Computed values

| Compound | Case | Theory | Ti-Cl WBO (newly formed bond) |
|---|---|---|---|
| intermediate of the Ti(OH)3-OTi(OH)3 + Cl⁻ reaction (Ti–O cleavage, aqueous, TiO2 cluster model) | 3 further explicit waters, etchant at 1 mol/L, a path on which the metal first binds the new group; at this point: with the bond whole and a new group other than water on the metal | ωB97M-V/SMD//B3LYP-D4 | 0.53 |